Calculated properties

monoclinic ordered CuGaTe$_{1.5}$Se$_{0.5}$ [C2]
functional: HSEsol
static permittivity: 11.2

ilmenite-type ZnGeO$_{3}$
functional: r²SCANh
static permittivity: 13.5

chalcopyrite CuAlS2 [I-42d]
functional: r²SCANh
static permittivity: 7.5
lab value: static permittivity 7

trigonal BaSb$_{2}$O$_{6}$ [P$\bar{3}$1m]
functional: HSE06
static permittivity: 9.4

tetragonal InZn$_{2}$AgS$_{4}$ [I$\bar{4}$2m]
functional: HSE06
static permittivity: 8.7

trigonal Cu$_{3}$RbO$_{2}$ [P$\bar{3}$m1]
functional: r2SCAN
static permittivity: 9.1

trigonal CaAs$_{2}$O$_{6}$ [P$\bar{3}$1m]
functional: r2SCAN
static permittivity: 9.8

tetragonal GaZn$_{2}$CuS$_{4}$ [I$\bar{4}$2m]
functional: r2SCAN
static permittivity: 9.0

orthorhombic MnCd$_{3}$Te$_{4}$ [Pmm2]
functional: r²SCAN+rVV10, with PBEsol+U's ε∞
static permittivity: 11.0

monoclinic ScY$_{7}$O$_{12}$ [C2/c]
functional: r²SCAN0
static permittivity: 12.2

orthorhombic ZnErCsTe$_{3}$ [Cmcm]
functional: HSEsol
static permittivity: 11.5

orthorhombic W$_{2}$Ti$_{3}$O$_{12}$ [Pbcn]
functional: r²SCANh
static permittivity: 26.1